Relaxed structures from a DFT study of these cases:
- the reaction Ga(HCOO)2* + F* + HCOOH(g) → Ga(HCOO)3* + HF(g) at a top Ga atom (originally bonded to 6 F) on GaF3(01-12) at its sixfold site
- the reaction Ga(HCOO)3* → Ga vacancy + Ga(HCOO)3(g) at a top Ga atom (originally bonded to 6 F) on GaF3(01-12) at its sixfold site
- the reaction Ga* + 3 F* → Ga vacancy + GaF3(g) at a top Ga atom (originally bonded to 6 F) on GaF3(01-12) at its sixfold site
- the reaction Ga* + 3 F* + 3 HCOOH(g) → Ga vacancy + Ga(HCOO)3(g) + 3 HF(g) at a top Ga atom (originally bonded to 6 F) on GaF3(01-12) at its sixfold site
- the vacancy left by removing a top Ga atom (originally bonded to 6 F) and 3 F on GaF3(01-12) at its sixfold site
- the etch reaction GaF3(s) + 3 HCOOH(g) → Ga(HCOO)3(g) + 3 HF(g) of bulk GaF3 (R-3c)
- a top Ga atom (originally bonded to 6 F) carrying 2 HCOO (the surface has 2 F fewer) on GaF3(01-12) at its sixfold site
- a top Ga atom (originally bonded to 6 F) carrying 3 HCOO (the surface has 3 F fewer) on GaF3(01-12) at its sixfold site

They can include metastable forms and reference structures, such as a clean host or a free molecule. Learned potentials proposed many of the starting structures, and made any amorphous part.

A slab (C3F141Ga48H3O6), relaxed in r2SCAN+rVV10 with the first 56 atoms held:
201
Lattice="14.2072 0 0 0.9766 14.1736 0 0 0 30" pbc="T T F"
F 6.819 0.623 6
F 13.922 0.623 6
F 3.511 4.167 6.001
F 10.614 4.166 6
F 7.306 7.71 6
F 14.411 7.71 6
F 3.999 11.253 6
F 11.103 11.253 6
F 2.131 0.551 7.268
F 9.235 0.551 7.268
F 4.355 1.89 7.332
F 11.459 1.89 7.331
F 5.927 4.095 7.269
F 13.031 4.095 7.268
F 1.047 5.433 7.332
F 8.151 5.433 7.331
F 2.62 7.638 7.269
F 9.723 7.638 7.268
F 4.843 8.977 7.332
F 11.947 8.977 7.331
F 6.415 11.182 7.269
F 13.519 11.181 7.269
F 1.536 12.52 7.332
F 8.639 12.52 7.331
Ga 0.254 0.226 7.605
Ga 7.357 0.226 7.605
Ga 4.05 3.77 7.606
Ga 11.153 3.77 7.605
Ga 0.742 7.313 7.606
Ga 7.846 7.313 7.605
Ga 4.538 10.857 7.606
Ga 11.642 10.857 7.605
Ga 3.792 0.278 8.02
Ga 10.896 0.278 8.02
Ga 0.484 3.821 8.02
Ga 7.588 3.821 8.02
Ga 4.28 7.365 8.02
Ga 11.384 7.365 8.02
Ga 0.973 10.908 8.02
Ga 8.076 10.908 8.02
F 7.137 2.047 8.249
F 14.241 2.047 8.249
F 2.252 3.317 8.225
F 9.355 3.317 8.225
F 3.829 5.591 8.25
F 10.933 5.591 8.249
F 6.048 6.86 8.226
F 13.151 6.86 8.225
F 7.626 9.134 8.249
F 14.729 9.134 8.25
F 2.74 10.403 8.226
F 9.844 10.403 8.225
F 4.318 12.678 8.249
F 11.421 12.678 8.249
F 6.536 13.947 8.225
F 13.639 13.947 8.225
F 11.681 3.447 9.46
F 4.548 3.462 9.488
F 1.278 6.988 9.46
F 8.354 7.002 9.484
F 5.029 10.548 9.499
F 12.173 10.535 9.458
F 1.747 14.081 9.464
F 8.859 14.072 9.458
F 3.413 0.866 9.712
F 10.517 0.887 9.706
F 7.205 4.429 9.701
F 14.318 4.441 9.702
F 3.926 7.932 9.727
F 11.017 7.972 9.708
F 7.702 11.506 9.706
F 14.816 11.524 9.705
F 5.761 0.879 10.849
F 8.125 2.234 10.843
F 9.566 4.433 10.836
F 13.374 7.988 10.838
F 10.061 11.52 10.827
F 12.864 0.901 10.856
F 1.001 2.255 10.861
F 2.467 4.441 10.915
F 4.81 5.766 10.928
F 11.926 5.791 10.861
F 6.266 7.956 10.934
F 1.507 9.338 10.857
F 8.62 9.313 10.9
F 2.96 11.524 10.923
F 5.29 12.852 10.9
F 12.401 12.887 10.866
Ga 0.462 0.477 11.214
Ga 7.565 0.466 11.206
Ga 11.364 4.02 11.205
Ga 0.968 7.565 11.203
Ga 11.856 11.106 11.205
Ga 4.267 3.99 11.272
Ga 8.079 7.542 11.261
Ga 4.762 11.08 11.296
Ga 4.02 0.451 11.477
Ga 11.122 0.484 11.474
Ga 0.705 4.03 11.461
Ga 7.824 4.002 11.451
Ga 4.52 7.537 11.508
Ga 11.639 7.566 11.471
Ga 1.204 11.115 11.47
Ga 8.318 11.103 11.464
F 2.202 0.055 11.827
F 9.316 0.063 11.827
F 3.717 2.277 11.845
F 10.829 2.315 11.834
F 6.029 3.553 11.811
F 13.104 3.612 11.824
F 7.536 5.819 11.835
F 0.416 5.864 11.825
F 9.841 7.116 11.823
F 11.337 9.392 11.835
F 6.528 10.643 11.817
F 13.601 10.69 11.811
F 0.895 12.945 11.834
F 8.014 12.935 11.82
F 2.701 7.146 11.859
F 4.204 9.352 11.853
F 0.083 1.121 12.98
F 7.198 1.117 12.97
F 10.995 4.667 12.978
F 0.601 8.219 12.974
F 11.503 11.755 12.971
F 3.968 4.58 13.076
F 7.751 8.117 13.059
F 4.473 11.648 13.089
F 4.561 0.078 13.216
F 11.65 0.161 13.238
F 8.388 3.631 13.196
F 1.179 3.679 13.217
F 12.238 7.22 13.211
F 1.694 10.758 13.223
F 8.913 10.815 13.192
F 5.007 7.15 13.298
F 10.198 8.209 14.306
F 5.361 9.452 14.315
F 2.462 1.038 14.438
F 4.928 2.321 14.36
F 6.28 4.614 14.368
F 1.542 6.011 14.421
F 8.68 5.959 14.369
F 6.797 11.726 14.401
F 9.184 13.118 14.427
F 9.568 1.083 14.476
F 11.931 2.478 14.477
F 13.351 4.603 14.539
F 12.511 9.56 14.466
F 13.86 11.714 14.46
F 2.007 13.092 14.482
F 2.959 8.147 14.616
Ga 0.665 0.721 14.666
Ga 7.765 0.725 14.662
Ga 11.538 4.271 14.675
Ga 1.135 7.793 14.659
Ga 8.473 7.806 14.743
Ga 12.065 11.353 14.663
Ga 4.537 4.059 14.776
Ga 5.044 11.263 14.861
Ga 8.065 4.242 15.005
Ga 8.572 11.382 15.042
Ga 4.276 0.628 15.061
Ga 11.37 0.703 15.094
Ga 0.961 4.231 15.063
Ga 11.914 7.8 15.059
Ga 4.78 7.851 15.083
Ga 1.445 11.323 15.07
F 2.763 3.706 15.213
F 8.086 9.568 15.278
F 3.247 10.816 15.265
F 10.434 10.888 15.348
F 6.152 0.219 15.379
F 13.225 0.274 15.37
F 0.477 2.392 15.44
F 7.583 2.412 15.407
F 9.9 3.822 15.397
F 11.369 5.963 15.398
F 13.73 7.306 15.396
F 0.948 9.457 15.425
F 4.738 13.025 15.416
F 11.891 13.03 15.429
O 6.643 7.355 15.577
O 4.251 6.046 15.662
F 3.949 1.306 16.637
F 7.623 4.811 16.62
F 11.037 1.268 16.709
O 4.788 4.247 16.745
F 0.797 4.854 16.69
C 7.27 7.216 16.715
O 8.489 7.41 16.708
F 11.522 8.36 16.663
O 5.408 10.719 16.688
F 1.13 11.825 16.713
F 8.299 11.927 16.678
C 4.516 5.451 16.781
O 4.584 8.61 16.844
C 4.996 9.723 17.311
H 6.722 6.981 17.625
H 4.474 6.01 17.718
H 4.994 9.795 18.405

A slab (C3F141Ga48H3O6), relaxed in r2SCAN+rVV10 with the first 56 atoms held:
201
Lattice="14.2072 0 0 0.9766 14.1736 0 0 0 30" pbc="T T F"
F 6.819 0.623 6
F 13.922 0.623 6
F 3.511 4.167 6.001
F 10.614 4.166 6
F 7.306 7.71 6
F 14.411 7.71 6
F 3.999 11.253 6
F 11.103 11.253 6
F 2.131 0.551 7.268
F 9.235 0.551 7.268
F 4.355 1.89 7.332
F 11.459 1.89 7.331
F 5.927 4.095 7.269
F 13.031 4.095 7.268
F 1.047 5.433 7.332
F 8.151 5.433 7.331
F 2.62 7.638 7.269
F 9.723 7.638 7.268
F 4.843 8.977 7.332
F 11.947 8.977 7.331
F 6.415 11.182 7.269
F 13.519 11.181 7.269
F 1.536 12.52 7.332
F 8.639 12.52 7.331
Ga 0.254 0.226 7.605
Ga 7.357 0.226 7.605
Ga 4.05 3.77 7.606
Ga 11.153 3.77 7.605
Ga 0.742 7.313 7.606
Ga 7.846 7.313 7.605
Ga 4.538 10.857 7.606
Ga 11.642 10.857 7.605
Ga 3.792 0.278 8.02
Ga 10.896 0.278 8.02
Ga 0.484 3.821 8.02
Ga 7.588 3.821 8.02
Ga 4.28 7.365 8.02
Ga 11.384 7.365 8.02
Ga 0.973 10.908 8.02
Ga 8.076 10.908 8.02
F 7.137 2.047 8.249
F 14.241 2.047 8.249
F 2.252 3.317 8.225
F 9.355 3.317 8.225
F 3.829 5.591 8.25
F 10.933 5.591 8.249
F 6.048 6.86 8.226
F 13.151 6.86 8.225
F 7.626 9.134 8.249
F 14.729 9.134 8.25
F 2.74 10.403 8.226
F 9.844 10.403 8.225
F 4.318 12.678 8.249
F 11.421 12.678 8.249
F 6.536 13.947 8.225
F 13.639 13.947 8.225
F 11.676 3.447 9.461
F 4.559 3.453 9.478
F 1.25 7.022 9.5
F 8.355 7.011 9.49
F 5.062 10.517 9.461
F 12.166 10.538 9.463
F 1.749 14.072 9.459
F 8.855 14.07 9.459
F 3.411 0.872 9.709
F 10.512 0.884 9.706
F 7.211 4.43 9.702
F 14.315 4.432 9.702
F 3.947 7.951 9.726
F 11.032 7.971 9.713
F 7.685 11.508 9.704
F 14.799 11.504 9.708
F 1.006 2.242 10.848
F 8.126 2.236 10.844
F 9.567 4.436 10.842
F 2.949 11.502 10.841
F 10.048 11.524 10.827
F 5.758 0.875 10.855
F 12.861 0.896 10.851
F 2.47 4.422 10.893
F 4.839 5.767 10.92
F 11.925 5.793 10.868
F 6.276 7.97 10.93
F 13.385 7.999 10.906
F 1.511 9.325 10.926
F 8.599 9.325 10.913
F 5.284 12.854 10.86
F 12.394 12.886 10.871
Ga 0.459 0.473 11.204
Ga 7.567 0.472 11.204
Ga 4.27 3.993 11.25
Ga 11.367 4.023 11.21
Ga 4.746 11.077 11.206
Ga 11.849 11.106 11.211
Ga 8.081 7.543 11.274
Ga 0.973 7.551 11.299
Ga 4.017 0.45 11.472
Ga 11.12 0.486 11.475
Ga 0.706 4.015 11.458
Ga 7.826 4.006 11.457
Ga 4.534 7.538 11.507
Ga 11.642 7.57 11.483
Ga 1.198 11.109 11.47
Ga 8.305 11.113 11.459
F 2.203 0.045 11.819
F 9.312 0.063 11.831
F 3.726 2.272 11.844
F 10.823 2.314 11.832
F 6.03 3.547 11.8
F 13.102 3.593 11.817
F 0.411 5.83 11.837
F 7.534 5.822 11.841
F 2.743 7.095 11.828
F 9.838 7.124 11.827
F 11.32 9.4 11.837
F 6.495 10.686 11.828
F 13.595 10.699 11.83
F 0.9 12.942 11.819
F 8.004 12.943 11.82
F 4.241 9.37 11.868
F 0.086 1.109 12.973
F 7.192 1.12 12.971
F 3.963 4.587 13.041
F 10.997 4.663 12.984
F 4.353 11.711 12.979
F 11.472 11.764 12.971
F 0.68 8.106 13.094
F 7.749 8.124 13.079
F 4.537 0.024 13.221
F 11.645 0.164 13.24
F 1.178 3.639 13.206
F 8.393 3.635 13.201
F 12.209 7.224 13.225
F 1.756 10.83 13.214
F 8.876 10.833 13.197
F 5.099 7.221 13.298
F 4.938 2.286 14.309
F 6.281 4.577 14.335
F 3.013 8.215 14.305
F 2.476 1.006 14.442
F 1.58 5.954 14.423
F 8.629 5.978 14.392
F 10.178 8.196 14.353
F 6.725 11.715 14.383
F 13.839 11.767 14.423
F 9.158 13.12 14.436
F 9.565 1.082 14.477
F 11.921 2.481 14.486
F 13.357 4.592 14.537
F 12.475 9.588 14.471
F 2.032 13.102 14.478
Ga 0.663 0.727 14.663
Ga 7.765 0.738 14.661
Ga 4.529 4.024 14.721
Ga 11.543 4.281 14.684
F 5.336 9.553 14.674
Ga 4.939 11.367 14.664
Ga 12.049 11.37 14.661
Ga 8.446 7.812 14.778
Ga 1.251 7.751 14.878
Ga 8.053 4.247 15.016
Ga 8.552 11.387 15.037
Ga 4.284 0.637 15.06
Ga 11.372 0.708 15.097
Ga 0.979 4.23 15.052
Ga 4.663 7.798 15.083
Ga 11.931 7.806 15.073
Ga 1.415 11.357 15.054
F 2.771 3.63 15.176
F 0.914 9.56 15.298
F 8.067 9.585 15.273
F 6.149 0.218 15.37
F 13.224 0.263 15.36
F 0.478 2.379 15.436
F 7.58 2.412 15.422
F 9.891 3.836 15.394
F 11.369 5.962 15.415
F 13.721 7.313 15.387
F 3.294 10.902 15.37
F 10.404 10.927 15.361
F 11.874 13.04 15.438
F 4.79 12.999 15.496
O 4.257 5.916 15.588
O 6.524 7.44 15.636
F 3.959 1.288 16.643
F 7.585 4.834 16.616
F 11.037 1.263 16.715
O 4.82 4.145 16.707
F 0.804 4.773 16.704
C 4.547 5.345 16.723
O 8.391 7.462 16.732
O 1.928 7.65 16.707
F 11.514 8.373 16.67
F 1.121 11.876 16.697
F 8.157 11.924 16.651
C 7.162 7.33 16.762
O 4.078 8.347 16.831
C 2.906 8.148 17.294
H 4.527 5.925 17.646
H 6.624 7.16 17.693
H 2.771 8.425 18.346

A slab (C3F141Ga48H3O6), relaxed in r2SCAN+rVV10 with the first 56 atoms held:
201
Lattice="14.2072 0 0 0.9766 14.1736 0 0 0 30" pbc="T T F"
F 6.819 0.623 6
F 13.922 0.623 6
F 3.511 4.167 6.001
F 10.614 4.166 6
F 7.306 7.71 6
F 14.411 7.71 6
F 3.999 11.253 6
F 11.103 11.253 6
F 2.131 0.551 7.268
F 9.235 0.551 7.268
F 4.355 1.89 7.332
F 11.459 1.89 7.331
F 5.927 4.095 7.269
F 13.031 4.095 7.268
F 1.047 5.433 7.332
F 8.151 5.433 7.331
F 2.62 7.638 7.269
F 9.723 7.638 7.268
F 4.843 8.977 7.332
F 11.947 8.977 7.331
F 6.415 11.182 7.269
F 13.519 11.181 7.269
F 1.536 12.52 7.332
F 8.639 12.52 7.331
Ga 0.254 0.226 7.605
Ga 7.357 0.226 7.605
Ga 4.05 3.77 7.606
Ga 11.153 3.77 7.605
Ga 0.742 7.313 7.606
Ga 7.846 7.313 7.605
Ga 4.538 10.857 7.606
Ga 11.642 10.857 7.605
Ga 3.792 0.278 8.02
Ga 10.896 0.278 8.02
Ga 0.484 3.821 8.02
Ga 7.588 3.821 8.02
Ga 4.28 7.365 8.02
Ga 11.384 7.365 8.02
Ga 0.973 10.908 8.02
Ga 8.076 10.908 8.02
F 7.137 2.047 8.249
F 14.241 2.047 8.249
F 2.252 3.317 8.225
F 9.355 3.317 8.225
F 3.829 5.591 8.25
F 10.933 5.591 8.249
F 6.048 6.86 8.226
F 13.151 6.86 8.225
F 7.626 9.134 8.249
F 14.729 9.134 8.25
F 2.74 10.403 8.226
F 9.844 10.403 8.225
F 4.318 12.678 8.249
F 11.421 12.678 8.249
F 6.536 13.947 8.225
F 13.639 13.947 8.225
F 11.701 3.426 9.443
F 4.547 3.472 9.495
F 1.253 7.015 9.501
F 8.336 7.01 9.478
F 5.025 10.548 9.5
F 12.177 10.541 9.454
F 1.747 14.076 9.461
F 8.858 14.071 9.459
F 3.411 0.868 9.711
F 10.513 0.88 9.707
F 7.206 4.433 9.697
F 14.341 4.43 9.711
F 3.924 7.915 9.737
F 11.021 8.009 9.683
F 7.701 11.504 9.709
F 14.806 11.51 9.707
F 5.76 0.88 10.846
F 12.859 0.894 10.849
F 8.133 2.232 10.836
F 9.582 4.416 10.797
F 11.951 5.778 10.81
F 10.053 11.515 10.841
F 1.017 2.247 10.861
F 2.483 4.446 10.942
F 6.248 7.959 10.942
F 13.386 7.983 10.89
F 1.487 9.32 10.941
F 8.624 9.319 10.909
F 2.949 11.522 10.903
F 5.283 12.852 10.903
F 12.39 12.879 10.881
F 4.821 5.771 10.965
Ga 0.46 0.475 11.206
Ga 7.563 0.47 11.206
Ga 11.38 4.012 11.175
Ga 11.851 11.102 11.2
Ga 4.284 3.992 11.289
Ga 0.965 7.546 11.291
Ga 8.064 7.546 11.26
Ga 4.747 11.083 11.297
Ga 7.841 4.006 11.44
Ga 11.624 7.548 11.415
Ga 4.018 0.454 11.475
Ga 11.118 0.481 11.474
Ga 0.725 4.015 11.478
Ga 4.511 7.542 11.536
Ga 1.195 11.119 11.467
Ga 8.305 11.105 11.473
F 9.838 7.041 11.705
F 2.198 0.051 11.823
F 9.312 0.063 11.832
F 3.719 2.279 11.843
F 10.839 2.311 11.828
F 6.048 3.539 11.801
F 13.119 3.594 11.815
F 7.535 5.814 11.834
F 11.368 9.379 11.798
F 6.513 10.65 11.82
F 13.592 10.699 11.823
F 8.011 12.941 11.823
F 15.092 12.95 11.825
F 0.404 5.833 11.85
F 2.704 7.132 11.896
F 4.189 9.36 11.857
F 11.018 4.666 12.934
F 7.201 1.138 12.97
F 14.274 1.127 12.967
F 7.736 8.127 13.035
F 11.451 11.699 12.989
F 4.007 4.585 13.108
F 0.619 8.123 13.132
F 4.437 11.653 13.094
F 4.571 0.078 13.21
F 11.631 0.114 13.237
F 1.241 3.656 13.237
F 8.468 3.658 13.166
F 12.213 7.185 13.162
F 1.712 10.803 13.212
F 8.86 10.845 13.225
F 4.928 7.196 13.362
F 10.143 8.399 13.791
F 4.903 2.337 14.319
F 6.382 4.589 14.279
F 8.861 6.034 14.332
F 5.353 9.495 14.333
F 2.459 1.066 14.376
F 11.98 2.42 14.391
F 1.372 6.021 14.438
F 13.774 11.676 14.4
F 6.754 11.762 14.39
F 9.571 1.078 14.484
F 13.364 4.565 14.471
F 2.004 13.099 14.456
F 9.134 13.158 14.479
Ga 0.671 0.726 14.644
Ga 11.575 4.2 14.608
Ga 7.753 0.784 14.674
Ga 8.58 7.867 14.714
Ga 11.989 11.386 14.697
Ga 4.62 4.081 14.798
F 12.271 9.533 14.817
Ga 0.819 7.723 14.939
Ga 11.549 7.741 14.875
Ga 4.989 11.296 14.876
Ga 4.259 0.661 15.042
Ga 8.148 4.319 14.961
Ga 1.399 11.35 15.033
Ga 11.38 0.703 15.084
Ga 0.98 4.219 15.074
Ga 8.493 11.422 15.063
Ga 5.09 7.855 15.18
F 9.952 3.756 15.34
F 2.833 3.918 15.329
F 11.352 5.89 15.327
F 6.91 7.331 15.341
F 0.804 9.546 15.286
F 3.205 10.83 15.317
F 6.135 0.29 15.402
F 13.234 0.264 15.352
F 0.525 2.378 15.447
F 7.614 2.479 15.397
O 3.141 7.987 15.42
F 8.112 9.558 15.351
F 10.351 10.982 15.411
F 4.692 13.069 15.4
F 13.285 7.418 15.531
F 11.883 13.052 15.48
O 4.776 5.989 15.81
F 10.058 7.855 16.055
F 3.881 1.355 16.6
F 7.831 4.986 16.558
C 2.69 7.719 16.59
F 11.088 1.33 16.685
O 5.198 4.063 16.689
F 0.618 4.768 16.694
O 5.513 10.859 16.673
F 1.022 11.867 16.66
F 8.213 11.917 16.717
C 5.245 5.297 16.8
O 1.477 7.508 16.75
O 5.374 8.616 16.95
C 5.618 9.803 17.327
H 3.363 7.679 17.447
H 5.633 5.792 17.688
H 5.952 9.911 18.365

A slab (C3F141Ga48H3O6), relaxed in r2SCAN+rVV10 with the first 56 atoms held:
201
Lattice="14.2072 0 0 0.9766 14.1736 0 0 0 30" pbc="T T F"
F 6.819 0.623 6
F 13.922 0.623 6
F 3.511 4.167 6.001
F 10.614 4.166 6
F 7.306 7.71 6
F 14.411 7.71 6
F 3.999 11.253 6
F 11.103 11.253 6
F 2.131 0.551 7.268
F 9.235 0.551 7.268
F 4.355 1.89 7.332
F 11.459 1.89 7.331
F 5.927 4.095 7.269
F 13.031 4.095 7.268
F 1.047 5.433 7.332
F 8.151 5.433 7.331
F 2.62 7.638 7.269
F 9.723 7.638 7.268
F 4.843 8.977 7.332
F 11.947 8.977 7.331
F 6.415 11.182 7.269
F 13.519 11.181 7.269
F 1.536 12.52 7.332
F 8.639 12.52 7.331
Ga 0.254 0.226 7.605
Ga 7.357 0.226 7.605
Ga 4.05 3.77 7.606
Ga 11.153 3.77 7.605
Ga 0.742 7.313 7.606
Ga 7.846 7.313 7.605
Ga 4.538 10.857 7.606
Ga 11.642 10.857 7.605
Ga 3.792 0.278 8.02
Ga 10.896 0.278 8.02
Ga 0.484 3.821 8.02
Ga 7.588 3.821 8.02
Ga 4.28 7.365 8.02
Ga 11.384 7.365 8.02
Ga 0.973 10.908 8.02
Ga 8.076 10.908 8.02
F 7.137 2.047 8.249
F 14.241 2.047 8.249
F 2.252 3.317 8.225
F 9.355 3.317 8.225
F 3.829 5.591 8.25
F 10.933 5.591 8.249
F 6.048 6.86 8.226
F 13.151 6.86 8.225
F 7.626 9.134 8.249
F 14.729 9.134 8.25
F 2.74 10.403 8.226
F 9.844 10.403 8.225
F 4.318 12.678 8.249
F 11.421 12.678 8.249
F 6.536 13.947 8.225
F 13.639 13.947 8.225
F 8.369 6.979 9.45
F 11.691 3.443 9.453
F 4.548 3.47 9.495
F 1.242 7.014 9.498
F 5.03 10.544 9.496
F 12.17 10.536 9.46
F 1.751 14.078 9.46
F 8.86 14.071 9.46
F 3.419 0.866 9.712
F 10.517 0.886 9.705
F 7.21 4.434 9.701
F 14.338 4.432 9.71
F 3.911 7.921 9.728
F 11.024 7.987 9.702
F 7.702 11.516 9.704
F 14.81 11.512 9.707
F 12.868 0.901 10.848
F 8.132 2.233 10.845
F 9.575 4.434 10.816
F 11.922 5.797 10.845
F 8.614 9.321 10.847
F 10.053 11.519 10.837
F 5.769 0.87 10.852
F 1.018 2.251 10.862
F 2.482 4.442 10.939
F 6.237 7.94 10.88
F 13.378 8.001 10.918
F 1.493 9.324 10.923
F 2.959 11.521 10.904
F 5.293 12.847 10.898
F 12.4 12.885 10.865
F 4.826 5.763 10.961
Ga 0.466 0.477 11.208
Ga 7.572 0.463 11.21
Ga 11.375 4.02 11.195
Ga 8.057 7.548 11.187
Ga 11.854 11.107 11.206
Ga 4.279 3.986 11.29
Ga 0.962 7.552 11.285
Ga 4.755 11.08 11.293
Ga 7.838 4.007 11.448
Ga 4.024 0.447 11.476
Ga 11.128 0.484 11.472
Ga 0.72 4.02 11.477
Ga 4.504 7.535 11.516
Ga 11.619 7.568 11.462
Ga 1.2 11.119 11.468
Ga 8.313 11.098 11.465
F 2.206 0.048 11.823
F 9.322 0.059 11.827
F 3.725 2.272 11.846
F 10.835 2.314 11.826
F 6.047 3.545 11.804
F 13.115 3.6 11.818
F 7.544 5.834 11.828
F 9.807 7.125 11.782
F 11.321 9.398 11.83
F 6.525 10.636 11.807
F 13.596 10.696 11.824
F 8.027 12.927 11.837
F 0.891 12.95 11.822
F 14.607 5.839 11.85
F 2.706 7.112 11.86
F 4.203 9.352 11.851
F 7.656 8.198 12.938
F 0.084 1.126 12.971
F 7.211 1.113 12.977
F 11.01 4.664 12.955
F 11.473 11.753 12.971
F 4.002 4.569 13.109
F 0.707 8.13 13.119
F 4.477 11.641 13.093
F 4.575 0.063 13.209
F 11.655 0.146 13.233
F 1.23 3.662 13.233
F 8.446 3.658 13.178
F 12.176 7.226 13.202
F 1.742 10.808 13.204
F 8.878 10.759 13.212
F 4.876 7.189 13.354
F 10.109 8.267 14.143
F 4.923 2.311 14.326
F 6.361 4.568 14.304
F 5.359 9.461 14.33
F 2.477 1.065 14.403
F 11.967 2.459 14.442
F 1.511 6.005 14.441
F 8.797 6.015 14.362
F 6.811 11.678 14.4
F 13.844 11.749 14.395
F 9.575 1.054 14.469
F 13.368 4.598 14.488
F 12.443 9.565 14.542
F 2.035 13.111 14.465
F 9.156 13.1 14.476
Ga 11.569 4.253 14.646
Ga 8.398 7.813 14.559
Ga 0.681 0.733 14.654
Ga 7.771 0.726 14.673
Ga 12.061 11.375 14.657
Ga 4.599 4.05 14.802
Ga 0.99 7.731 14.916
Ga 5.03 11.273 14.874
Ga 4.278 0.639 15.047
Ga 8.12 4.259 14.995
Ga 11.745 7.801 15.026
Ga 1.436 11.358 15.035
Ga 11.388 0.707 15.088
Ga 0.985 4.232 15.07
Ga 8.566 11.339 15.061
Ga 5.009 7.839 15.179
F 2.825 3.833 15.32
F 6.809 7.257 15.276
F 0.853 9.551 15.286
F 3.244 10.822 15.303
F 10.422 10.911 15.348
F 6.153 0.235 15.391
F 13.242 0.276 15.36
F 0.52 2.389 15.443
F 7.611 2.425 15.405
F 9.934 3.767 15.351
F 11.31 5.931 15.358
F 13.49 7.296 15.421
F 8.151 9.439 15.399
F 4.734 13.04 15.397
F 11.901 13.038 15.449
O 3.093 8.023 15.47
O 4.689 5.975 15.813
F 3.932 1.312 16.621
F 7.796 4.947 16.58
F 11.074 8.279 16.569
F 11.05 1.297 16.692
O 5.159 4.06 16.698
F 0.666 4.788 16.695
C 2.674 7.78 16.679
O 5.553 10.824 16.67
F 8.274 11.816 16.713
F 1.094 11.86 16.674
C 5.166 5.293 16.807
O 1.481 7.533 16.839
O 5.383 8.583 16.939
C 5.663 9.764 17.315
H 3.376 7.809 17.511
H 5.534 5.799 17.699
H 6.036 9.858 18.341
